According to PBEsol+DMFT, N₂TiZn (I4̄2d) (+3% biaxial strain in the (001) plane) has a largest lasting moment of a d shell in the paramagnet of 0.000 μB and a largest instantaneous moment of a d shell of 1.338 μB.
According to PET-MAD-S 1.6 (machine-learned potential), CdMgSSe (P4/mmm) has a volume of 20.6 Å³/atom.
According to PET-OMat-S (machine-learned potential), Hf2NiIr (Fm-3m) has a volume of 16.9 Å³/atom.
At the revTPSS level, ZrSc3Au4 (I4mm) (remark: doubtful: it includes the strain energy of another functional's geometry) shows an energy of mixing from ZrAu and ScAu in the P4/nmm structure of 31.55 meV/atom.
At the DFT-r2SCAN level, CaCdH₆Ru (Cm) (on the lattice of BaRuCdH6) shows a lowest optical phonon at the zone centre (negative if imaginary) of 64.93 cm⁻¹, a mean electronic relative permittivity of 4.638 and a long-wavelength refractive index (mean over directions) of 2.154.
At the rVV10 level, F₂N₂O₆Ti (P3̄) shows a formation energy of -0.89 eV/atom.
At the DFT-PBEsol level, Mo₄O₁₆Pb₃Sn (R3) (remark: doubtful) shows a mean electron effective mass of 2.97 m_e.
According to DFT-r2SCAN, AgCu2SbTe4 (I-42m) has a density of states within about 0.2 eV of the Fermi level of 0.170 states/eV per atom, a shear modulus (Hill average) of 18.08 GPa, a Young's modulus (Hill average) of 48.38 GPa, an elastic constant C11 of 64.51 GPa, an elastic constant C12 of 42.88 GPa and an elastic constant C13 of 41.88 GPa.
According to DFT-r2SCAN, AgAu₂CuIn₂ (P4̄m2) has a formation energy of -0.07 eV/atom.
According to DFT-PBEsol, CdHe2SnF6 (Fm-3m) has a Poisson's ratio (Hill average) of 0.354.
At the DFT-PBEsol level, YTi2InC (P4/mmm) (remark: without LO-TO splitting) shows a highest zone-center phonon frequency of 605 cm-1.
According to WC, Au₃KNa₂P₂ (R3̄m) has a formation energy of -0.42 eV/atom.
At the WC level, CrB-type SiY shows a density of states within about 0.2 eV of the Fermi level of 0.529 states/eV per atom and a mean Fermi velocity of 4.343 10⁵ m/s.
At the DFT (LDA) level, CaSe₂ (C2/c) shows a volume of 23.9 Å³/atom.
According to DFT-r2SCAN, AsB₃O₆ (C2) (remark: doubtful: two programs disagree under PBEsol) has a lattice constant a of 6.992 Å and a lattice constant b of 5.069 Å.
According to DFT-PBEsol, Ag3WO3F3 (R3) has an elastic constant C44 of 3.15 GPa.
According to WC, GaHf₂Sb₃ (P4̄m2) has a density of states within about 0.2 eV of the Fermi level of 0.375 states/eV per atom.
According to MACE-MPA-0 (machine-learned potential), Co₅Ta (Cmmm) has a formation energy of -0.09 eV/atom.
According to evGW0@r2SCAN, AsMg₂PSr (P3m1) (on the lattice of CaMg2PAs) has a calculated smallest direct gap of 3.313 eV.
At the DFT-r2SCAN level, ordered In₀.₅Al₀.₅N (R3̄m) (+2.4% biaxial strain in the (0001) plane) shows a strain normal to the (0001) plane of -0.873 %.
At the DFT-HSE06 level, Rb6H4IBr (C2/m) shows a lowest optical phonon at the zone centre (negative if imaginary) of 32.74 cm⁻¹.
According to HSEsol, B₂NbRe (Amm2) has a lowest optical phonon at the zone centre (negative if imaginary) of 192.6 cm⁻¹.
According to PET-OMat-S (machine-learned potential), YCu3P (P4mm) has a formation energy of -0.51 eV/atom.
According to DFT-PBEsol, Ba2Pd2Ag (C2/m) has a density of states within about 0.4 eV of the Fermi level of 0.491 states/eV per atom and a highest zone-centre vibration of the computed cell of 149.2 cm⁻¹.
At the AM05 level, Ba2AlO3Cl (P4/nmm) shows a hole mass (harmonic mean over directions) of 1.495 m_e.
According to r2SCAN+D3(BJ), Pt₂Se₃Te₃Ti (P3m1) (on the lattice of HfPt2Se3Te3) has a mean distance to the nearest neighbour of 2.637 Å and a mean distance from the Ti site to its 6 nearest neighbours of 2.779 Å.
According to PET-OMat-S (machine-learned potential), H₂PdSr (R3̄m) (on the lattice of BaPdH2) has a lowest optical phonon at the zone centre (negative if imaginary) of 74.27 cm⁻¹.
At the PET-OMat-S (machine-learned potential) level, BaP₂Ta₂ (I4/mmm) (remark: without LO-TO splitting) shows a highest zone-center phonon frequency of 304 cm-1.
According to WC, HgOScSe (C2/m) has a volume of 18.2 Å³/atom.
At the SOGGA level, TaMo2 (Fd-3m) shows a volume of 16.5 Å³/atom.
At the DFT-HSE06 level, As₃Co₄S₄Sb (P1) shows a highest zone-centre vibration of the computed cell of 419.7 cm⁻¹ and an energy of mixing from CoAsS and CoSbS in the Pca21 structure of 20.13 meV/atom.
According to DFT-PBEsol, AgAlTe₄Zn₂ (I4̄2m) has a lowest optical phonon at the zone centre (negative if imaginary) of 42.26 cm⁻¹.